Computed values

compound & symmetry & system & theory & remark & result \\
\hline
neutral Mn atom interacting with a neutral Ru atom in vacuum & - & lowest electronic state found, relative to the separate atoms & scalar-relativistic MP2 & not checked against measurements; less sure, as one determinant describes the pair poorly & energy relative to the separated atoms at R = 0.6 Å 986.6 eV \\
Al$_{6}$Re & Cmcm & V$_\text{Al}$ center, site of multiplicity 8 and symmetry ..m & PBEsol + dilute-defect thermodynamics & the same calculation in r2SCAN missed its lab check on diffusion in compounds & effective defect formation energy E$_{f}$,eff from the local Arrhenius slope of concentration at 300 °C, stoichiometric compound 2.30 eV; effective defect formation energy E$_{f}$,eff from the local Arrhenius slope of concentration at 300 °C, off-stoichiometric with 0.2 at.% excess Al 2.48 eV; effective defect formation energy E$_{f}$,eff from the local Arrhenius slope of concentration at 300 °C, off-stoichiometric with 0.2 at.% excess Re 2.04 eV \\
CH$_{3}$Cl* → CH$_{3}$* + Cl* on the Al-terminated RuAl(100) surface & - & - & optB88-vdW//rev-vdW-DF2 & the same calculation in rev-vdW-DF2 missed its lab check & energy barrier for the surface reaction from the adsorbed initial state 0.26 eV; transition-state energy referenced to the vapor-phase reactant -0.15 eV \\
Al(C$_{2}$H$_{5}$)$_{3}$* + CuI* -> Al(C$_{2}$H$_{5}$)$_{3}$I* + Cu* on Al-terminated θ-CuAl$_{2}$ (001) & - & - & harmonic transition-state theory on rev-vdW-DF2 & this method missed its lab check on barriers; the surface itself rearranges; further bonds break past the saddle & 200 °C forward rate constant per site at unit coverages, log10(k/s⁻¹) 5.9; 300 °C forward rate constant per site at unit coverages, log10(k/s⁻¹) 6.9; 400 °C forward rate constant per site at unit coverages, log10(k/s⁻¹) 7.6; lg(k$_{rev}$/s⁻¹) at 300 °C, site-normalised, unit coverages 10.1 \\
aqueous [GeF(OH)5]²⁻ & - & octahedral, singlet & B3LYP-D4/C-PCM with no outer waters & - & O–H bond length of the H with the most positive partial charge 0.968 Å; zero-point energy 177.9 kJ/mol; Ge coordination number 6 \\
first intermediate in the aqueous cleavage of the Si-N bond of Si(NH2)(OH)2-NH2 (a cluster model of silicon nitride) by water & - & 3 further explicit waters, in pure water, associative path; at this point: adduct & ωB97M-V/SMD//B3LYP-D4 & - & Wiberg bond order (WBO) of the silicon–nitrogen bond to the leaving group 0.42; central Si atomic charge (IAO) 1.78 e; partial charge on the leaving nitrogen from intrinsic atomic orbital analysis -0.77 e \\
bare (110) face of tungsten & - & Mo(CO)6 adsorbed on a full inhibitor layer of ethanethiol (bound by EtSH → C2H5S* + ½ H2; 6.1 per nm²), 1.48 nm² cell & optB88-vdW//r2SCAN+rVV10 & not checked against measurements & molecular adsorption energy (negative if bound) -0.44 eV \\
trimolybdenum silicide & Pm$\bar{3}$n & unsupported 0.46-nm-thick nanosheet with (111) faces, made, 7 atomic layers, both faces Si-terminated, 300 K, current along [10-1] & RPBE on rescaled r2SCAN geometries & not checked against measurements & ballistic-limit G/W 1.78 G₀/nm; ballistic conductance per unit area 0.299 ×10¹⁵ S/m²; per-area ballistic conductance ratio (G/A)/(G/A)_bulk 0.392; ratio of electrical conductivity to that of the bulk for a common constant relaxation time 0.101 \\
α-cristobalite SiO2(101) with 4.9 single silanols per nm² & - & reaction O-Hf(OMe)3* + H2O + H2O → O-Hf(OH)(OMe)2* + MeOH + H2O (co-reactant's ligand exchange; following O-H* + Hf(OMe)4 → O-Hf(OMe)3* + MeOH; the grafted Hf is bonded to one O and one OH of the surface), 1.63 nm² cell & transition-state theory on HSE06-D3(BJ)//r2SCAN+rVV10 & r2SCAN+rVV10 missed its lab check on barriers; a lower path may exist; the products lie above the transition state & log10 of the rate coefficient in s⁻¹ for crossing the barrier out of the adsorbed state at 100 °C 7.3; log10 of the rate coefficient in s⁻¹ for crossing the barrier out of the adsorbed state at 200 °C 8.5; log10 of the rate coefficient in s⁻¹ for crossing the barrier out of the adsorbed state at 300 °C 9.3; log10 of the rate coefficient in s⁻¹ for crossing the barrier out of the adsorbed state at 400 °C 9.8 \\
gas-phase dissociative ionization e⁻ + AsH(vinyl) → As(vinyl) + H⁺ + 2 e⁻ & - & - & PBE0-D3(BJ)//ωB97X-D3(BJ) & not checked against measurements & thermochemical onset at 0 K 16.49 eV \\
polar orthorhombic (Pca21) ZrO$_{2}$ with Lu on 6.25% of the cation sites and compensating vacancies on 1.56% of the O sites & - & (111) film at -2% biaxial strain, one quasi-random Zr30Lu2O63 cell & HSE06 on r2SCAN+rVV10 geometries & not checked against measurements & calculated bandgap (counting any defect levels) 4.81 eV \\
transition state for the gas-phase protolysis reaction MoF$_{5}$ + HCl → MoClF$_{4}$ + HF & - & doublet path & ωB97X-D3(BJ) & - & breaking molybdenum–fluorine bond distance 2.04 Å; Mayer bond order (MBO) of the Mo–F bond being broken 0.52; breaking hydrogen–chlorine bond distance 1.48 Å; Mayer bond order (MBO) of the H–Cl bond being broken 0.58; r(Mo–Cl) for the bond being formed 2.54 Å; Mayer bond order of the developing molybdenum–chlorine bond 0.62 \\
hydrolysis of Sn(OH)$_{3}$–OSn(OH)$_{3}$ (a cluster mimicking SnO$_{2}$) at the Sn–O bond promoted by NH$_{3}$(aq) & - & 3 further explicit waters, etchant at 1 mol/L, hydrolysis & PBE0-D3(BJ)/SMD//B3LYP-D4 & this method missed its lab check; includes the metal's uptake of water; the metal may hold too few waters; forms with a further bridge, which can be much lower, were left out & ΔG$_{RC}$ relative to isolated reactants (T = 25 °C) -86.4 kJ/mol; Gibbs free energy of activation for Sn–O bond cleavage at 25 °C relative to the separated reactants -50.9 kJ/mol; ΔG of the product complex vs. separated reactants (25 °C) -55.8 kJ/mol \\
bare (0001) face of ruthenium & - & chlorotrimethylsilane adsorbed, 1.01 nm² cell & transition-state theory on optB88-vdW//r2SCAN+rVV10 & not checked against measurements & Arrhenius activation energy for molecular desorption (250 °C) 0.67 eV; log10 of the rate constant for non-dissociative desorption in s⁻¹ at 150 °C 7.9; log10 of the rate constant for non-dissociative desorption in s⁻¹ at 250 °C 9.4; log10 of the rate constant for non-dissociative desorption in s⁻¹ at 350 °C 10.4; log10 of the rate constant for non-dissociative desorption in s⁻¹ at 450 °C 11.2 \\
the aqueous cleavage of the Si-N bond of Si(NH2)2F-NHSiH3 (a cluster model of silicon nitride) by water & - & 1 further explicit water, in pure water, an alternative to the lowest path found, associative path & ωB97M-V/SMD//B3LYP-D4 & this method missed its lab check; ωB97M-V's Si-N barriers are far below those from measured etch rates & free energy of activation ΔG$_{act}$ (25 °C, max. rise from reactants or any prior minimum) 75.1 kJ/mol \\
the gas-phase reaction BH2(NMe2) → BH + HNMe2 & - & - & PBE0-D3(BJ) & not checked against measurements; the saddle lies below the separated products & ΔH‡ (298 K), one step 437.1 kJ/mol; ΔS^‡ for one step at 298 K, 1 bar 14 J/(mol K) \\
rock salt AlN with Lu on 33.3% of the cation sites & - & stress-free, one quasi-random Al32Lu16N48 cell & LDA & the same calculation in r2SCAN+rVV10 missed its lab check & energy relative to the wurtzite phase 166.0 meV per formula unit \\
gaseous CH2=CF & - & name: 1-fluorovinyl radical & r2SCAN-D4//ωB97X-D3(BJ) & this method's mean absolute error is over its lab check's limit & adiabatic electron affinity 1.27 eV \\
the gas-phase dissociation Ru(CO)⁻ → Ru⁻ + CO & - & - & ωB97M-V//ωB97X-D3(BJ) & not checked against measurements; unsure, as CCSD(T) disagrees; an atom's spin-orbit lowering may be too small & reaction energy for dissociation at 0 K 1.87 eV \\
aluminum antimonide & F$\bar{4}$3m & coherent twin interface on the (111) plane, a rotation twin, with 2×10²⁰ free holes per cm³ & PBEsol on r2SCAN geometries & not checked against measurements & fault energy per unit area 8.8 mJ/m² \\
HF-treated bixbyite Y$_{2}$O$_{3}$(111) (bare before treatment, 1.5 HF/nm² adsorbed) & - & removal of one surface atom as H2O(g), 1.94 nm² cell & r2SCAN+rVV10 & not checked against measurements; an upper bound & E$_{removal}$ (easiest site found, any ligands from the surface) 3.38 eV \\
amorphous Si$_{36}$F$_{8}$O$_{68}$ representing fluorosilicate glass (SiOF) with 7 at.% F & - & reaction Si-F + HF → Si-F + HF of one molecule with one Si-F bond, at one 1.59 Å bond picked as typical, with the attacked Si bonded to 1 F and 3 O, and the leaving F to 1 Si, at the transition state & r2SCAN+rVV10 & the glass is a bond-switching model & imaginary frequency (rest of the glass fixed) 432 1/cm; Si–F distance (attacked atom to leaving atom) 1.86 Å; distance of the molecule's fluorine atom from the attacked silicon atom 1.89 Å; r(F_mol···H_transferred) 1.17 Å; d(F_leaving–H_transferred) 1.14 Å \\
HCl adsorbed on hydroxylated α-Al$_{2}$O$_{3}$(0001), with 5.1 terminal OH and 5.1 bridging OH per nm² & - & coverage 0.73 per nm², intact & ωB97M-V//r2SCAN+rVV10 & not checked against measurements; at best metastable, as a reacted form is lower in r2SCAN+rVV10 & adsorption energy (negative if bound) -0.22 eV \\
the reaction CHCHCHCCCHO* → CHCCCHO* + C2H2* on Mo(110) & - & - & rev-vdW-DF2 & not checked against measurements & Δ$_{r}$E for separately adsorbed species -0.95 eV \\
β-Si$_{3}$N$_{4}$(0001) terminated with 6.0 NH$_{2}$ and 6.0 NH groups per nm² & - & reaction N-ZrCl3* + NH3 → N-ZrCl2(NH2)* + HCl (co-reactant's ligand exchange; following N-H* + ZrCl4 → N-ZrCl3* + HCl; the grafted Zr is bonded to one N and three NH2 of the surface), 1.50 nm² cell & ωB97M-V//r2SCAN+rVV10 & not checked against measurements & pre-reaction adsorption energy, negative when bound -0.49 eV; energy of reaction between isolated reactants and isolated products 1.30 eV; energy of reaction from isolated reactants to isolated products, at the best site identified 1.27 eV; pre-desorption reaction energy, from separated reactants to adsorbed products 0.87 eV; product desorption energy 0.43 eV \\
F_O in a-Ga$_{2}$O$_{3}$ & - & at an O site originally bonded to Ga at 1.82 Å, Ga at 1.84 Å, Ga at 1.89 Å & DD-PBE0 & a learned potential made the glass; not checked against measurements; one site in one model & O vacancy filling energy relative to ½F$_{2}$ (q = 0 empty, q = +1 filled, E$_{F}$ at the CBM, negative if exothermic) -3.04 eV; O vacancy filling energy relative to ½F$_{2}$ (q = +2 empty, q = +1 filled, E$_{F}$ at the CBM, negative if exothermic) -5.33 eV \\
hydrogenated amorphous silicon carbonitride (SiCN:H) with 21% H (modelled as Si46N32C26H28) & - & reaction Si-H + NH3 → Si-NH2 + H2 of one molecule with one Si-H bond, mean over 3 typical bonds & r2SCAN+rVV10 & barely checked against measurements; the glass is a bond-switching model; this glass's gap and easiest reactions may be those of defects; probably about 0.2 eV too low, to judge by coupled cluster on molecules; at some sites a higher saddle may lie on the way & barrier height ΔE‡ relative to the infinitely separated molecule and glass 1.91 eV; reaction barrier measured from the molecule's most stable state beside the bond 1.88 eV \\
In-Ga-Zn oxide (amorphous, 1:1:2 metal atomic ratio) & - & O atom (bonded to 1 In, 1 Ga and 2 Zn; 3.18 Å from the defect) at an O vacancy holding one H (charge -1; as H on metal; the missing O was bonded to 1 Ga and 2 Zn; nearest metals Ga at 1.8 Å, Zn at 2.0 Å, Zn at 2.6 Å, Zn at 3.2 Å and Zn at 3.7 Å) & LAK on r2SCAN geometries & such values missed their lab check; a learned potential made the glass; it may ionize in a larger cell; metals trap two of the electrons, and in HSE06 such forms are almost never as stable as charge +1; includes a lasting rearrangement of the glass & C_Q(¹⁷O) 3.41 MHz \\
an O vacancy in a stack of amorphous Al2O3 between W(110) electrodes & - & 1.3 Å from the electrode's outer plane at interface 2, at a site bonded to 1 Al + 3 W, 8.8×10¹³ per cm² & r²SCAN & one site in one model & Bader charge transfer from defect to electrode, in electrons gained by the electrode 1.02; smallest W-W separation across the vacancy 2.71 Å \\
Se vacancy (V_Se) in a free-standing puckered SnSe monolayer & - & - & rev-vdW-DF2 & an unsure charge correction; such values missed their lab check & charge-state transition level (0/2-) referenced to the VBM 1.02 eV; charge-state transition level (0/2-) under the CBM -0.01 eV; ε(0/-2) vs. vacuum -3.51 eV \\
Au(111) (clean surface) & - & ordered monolayer of the carboxylic acid C5H10O2 (R-COOH → RCOO* + ½ H2, R = butyl), 5.49 molecules per nm², 2 per cell & rev-vdW-DF2 & not checked against measurements; without the herringbone reconstruction & energy change per molecule on reaction of the gas with the uncoated surface (negative if energy is released) -0.04 eV; area-normalized reaction energy with respect to the uncoated substrate and the vapor (negative values favorable) -0.2 eV/nm²; bare-substrate work function 5.48 eV \\
amorphous oxide of In and Zn in the atomic ratio 1:3 & - & In atom (neighbours O at 2.07, 2.11, 2.11, 2.14 and 2.44 Å; nearest metal Zn at 2.93 Å; 4.7 Å from the defect) at an O vacancy (charge +1; the missing O was bonded to 2 In and 1 Zn; nearest metals Zn at 1.8 Å, In at 2.2 Å, In at 2.3 Å, Zn at 3.2 Å and Zn at 3.3 Å) & HSE06 on r2SCAN geometries & not checked against measurements; a learned potential made the glass; it may ionize in a larger cell; this method's Ga and In couplings were 30 to 70% too small in two measured radicals; the isotropic part lacks core polarization; this form is never the stable one in HSE06 & Fermi contact term for ¹¹⁵In 186 MHz; ¹¹⁵In A-tensor principal value (smallest by absolute value) 182 MHz; principal ¹¹⁵In hyperfine coupling constant of intermediate magnitude 182 MHz; A$_{max}$(¹¹⁵In) (hyperfine principal value of largest magnitude) 195 MHz \\